Computed values

Q: What does r²SCAN+SOC give for P substituting for N in rock-salt HfN [Fm-3m] (1 in 16)?
A: The electronic DOS in a window of about ±0.4 eV centered on the Fermi energy is 0.294 states/eV per atom.

Task: estimate the PBE result for Mg2PtSi(10-10) surface [#194] (film 11.0 angstroms in thickness).
Answer: E_vac − E_F 3.65 eV

Q: What does PET-OMat-S (machine-learned potential) give for MnFe2Co2 [#71]?
A: The volume is 11.2 Å³/atom.

Task: estimate the LDA result for YScN2(110) surface [#123] (film 11.7 angstroms in thickness).
Answer: E_vac − E_F 3.60 eV

Q: What does PBEsol+U give for a Co-for-Li substitution (site 1 of 3) in Li4H3O3Br [#11] (6.25% Co doping)?
A: The net spin magnetic moment per cell is 2 μ_B and the highest spin magnetic moment among all atomic sites is 1.861 μ_B.

Q: What does PET-OMat-S (machine-learned potential) give for Cs3As2I9 [#164]?
A: The elastic stiffness constant C44 is 2.40 GPa, the maximum phonon frequency at Γ (simulation cell) is 174.8 cm⁻¹, the isotropic Poisson ratio (VRH) is 0.263, the polycrystalline longitudinal sound velocity is 1.572 km s⁻¹, the transverse wave speed c_T in a polycrystalline solid is 0.892 km s⁻¹ and the Θ_D (elastic) is 82.30 K.

Task: estimate the PBE result for Ga2Sc3AlB2N8 [C2].
Answer: volume 10.6 Å³/atom

Q: What does rVV10 give for an isolated sheet of SnGeBi4S8 [#12] (2-layer)?
A: The cleaving energy is 0.35 J m⁻².